LiSr3IrO6 (#167), substitutional Ba impurity at the Sr site (Ba_Sr), 1 in 12 by DFT (r2SCAN) (remark: doubtful: the cells may differ in a second way, such as a distortion that only some of them made, so their differences needn't come from the stated change) → density of states within about 0.4 eV of the Fermi energy 0.245 states/eV per atom, near-E_F spin polarization -83.22 %
Hf2WSi2 (#127) by OFR2 → density of states within about 0.4 eV of the Fermi energy 0.329 states/eV per atom